Q: What does vdW-DF3-opt2 give for La2Pd4Pt2In (space group C2/m)?
A: The density of states N(E) averaged over approximately E_F ± 0.2 eV is 0.415 states/eV per atom.

Q: What does HSE give for rhombohedral Sc8ZrN6 (space group No. 148) (at 1.5 GPa)?
A: The theoretical band-gap energy is 0.0 eV.

Task: estimate the r²SCAN+D3(BJ) result for Ca3La3As2PS3 (space group Cm).
Answer: formation energy -2.1 eV per atom

Q: What does OFR2 give for cubic MnIr2Si (space group No. 225)?
A: The atomic volume is 13 A^3/atom.

Task: estimate the HISS+SOC result for monoclinic InSiGe2C3N (space group No. 6).
Answer: aggregate compressional wave velocity V_P 8.244 km/s, transverse elastic wave velocity in the polycrystal 4.985 km/s and Debye temperature from elastic constants 717.0 K

Q: What does HSE give for tetragonal MnIrCoAl (space group No. 129) (+2.4% strain along [001], no Poisson relaxation)?
A: The density of states N(E) averaged over approximately E_F ± 0.2 eV is 0.421 states/eV per atom, the near-E_F spin polarization is -29.89 % and the largest on-site spin moment is 3.852 μ_B.

Q: What does PBEsol+DMFT give for Pt12Ni2Ru (space group I4/m)?
A: The highest long-lived on-site d-electron moment in the paramagnetic (PM) phase is 0.380 μ_B, the maximum equal-time d-shell moment is 1.637 μ_B and the ratio of the quasiparticle effective mass to the band mass is 1.260.

Task: estimate the HSE result for BaRh2Sn (space group P63/mmc).
Answer: density of states N(E) averaged over approximately E_F ± 0.2 eV 0.320 states/eV per atom and structural energy difference relative to the R-3m form 0.09 meV atom⁻¹

Q: What does GGA-PBEsol give for rhombohedral Ti2Co3Ga (space group No. 166)?
A: The formation energy is -0.4 eV per atom.

Task: estimate the vdW-DF2 result for cubic Rb2SiH6 (space group No. 225) ((111) plane strained biaxially by -3%).
Answer: CBM effective mass 0.43 m_0

Task: estimate the RPA@r²SCAN result for monoclinic MoTaNb2W4 (space group No. 12).
Answer: formation energy -0.1 eV per atom

Task: estimate the HSE result for In5SbAlP7 (space group R3m).
Answer: theoretical band-gap energy 0.3 eV

Q: What does r²SCAN give for tetragonal V4CrCo3 (space group No. 123) (remark: doubtful: it includes the strain energy of another functional's geometry)?
A: The formation energy is -0.1 eV per atom.

Task: estimate the GGA-PBEsol result for tetragonal SrEu4Ag5 (space group No. 123).
Answer: frequency of the lowest Γ-point optical mode (negative values denote imaginary frequencies) 28.37 cm-1

Q: What does HSE give for rhombohedral Ga3AlAs3Sb (space group No. 160) ((0001) plane strained biaxially by -2.4%)?
A: The atomic volume is 23 A^3/atom.

Task: estimate the r²SCAN result for CuAu5In2 (space group Pmm2) (+1% biaxial strain in the (010) plane).
Answer: a-axis length 4.674 Å, b-axis length 5.917 Å, c-axis lattice parameter 5.174 Å, mass density 14.83 g/cm3, mean nearest-neighbor separation 2.848 Å and shortest center-to-vertex distance in the In coordination polyhedron 2.862 Å

Task: estimate the AM05 result for monoclinic Hf4N3 (space group No. 12) ((001) plane strained biaxially by -3%).
Answer: density of states N(E) averaged over approximately E_F ± 0.2 eV 0.327 states/eV per atom

Task: estimate the r²SCAN result for trigonal TaW4MoAs6 (space group No. 156) (-0.8% [0001] uniaxial strain).
Answer: mean transverse normal strain 0.491 %

Task: estimate the HSE result for MgNi2Al (space group P63/mmc).
Answer: formation energy -0.3 eV per atom

Task: estimate the GGA-PBEsol result for In7GaSb5As3 (space group P3m1).
Answer: atomic volume 32 A^3/atom

Task: estimate the HSE result for A15 V3Sn (space group Pm-3n).
Answer: theoretical band-gap energy 0.0 eV
Measurements on it find a band gap of 0 eV (A15, a metal, no gap).

Q: What does GGA-PBEsol give for tetragonal AuAg4Zn4 (space group No. 139)?
A: The elastic stiffness coefficient c33 is 118.4 GPa, the elastic stiffness coefficient c44 is 59.00 GPa, the ν_VRH is 0.407, the aggregate compressional wave velocity V_P is 3.754 km/s, the transverse elastic wave velocity in the polycrystal is 1.488 km/s and the Debye temperature from elastic constants is 201.6 K.

Task: estimate the rVV10 result for monoclinic C18H16S2 (space group No. 14).
Answer: CBM effective mass 2.55 m_0

Q: What does HSE give for tetragonal InAl4As4Sb (space group No. 119) ((001) plane strained biaxially by +1.6%)?
A: The atomic volume is 26 A^3/atom.

Q: What does LDA give for tetragonal ScIr2Co (space group No. 123)?
A: The atomic volume is 14 A^3/atom.

Q: What does r²SCAN+D3(BJ) give for rhombohedral TiNBr (space group No. 166)?
A: The CBM effective mass is 1.27 m_0.

Q: What does r²SCAN+D3(BJ) give for ZrPt3S4Se4 (space group P3m1) (at 1 GPa)?
A: The theoretical band-gap energy is 0.0 eV.

Q: What does mBJ give for orthorhombic SrCaGeO4 (space group No. 63)?
A: The CBM effective mass is 0.49 m_0.

Q: What does PBEsol+SOC give for cubic PuRu (space group No. 221) (remark: doubtful)?
A: The theoretical band-gap energy is 0.0 eV.

Q: What does r²SCAN give for rhombohedral Y2Hf2Ir3 (space group No. 166)?
A: The formation energy is -1.0 eV per atom.

Task: estimate the GGA-PBEsol result for trigonal Hf2Zr2CN3 (space group No. 156).
Answer: formation energy -1.6 eV per atom

Q: What does HSE give for monoclinic Ca4Cd2As2BiSb (space group No. 8) (lattice parameters set to Ca4Mg2As2BiSb values)?
A: The theoretical E_g (direct) is 1.080 eV.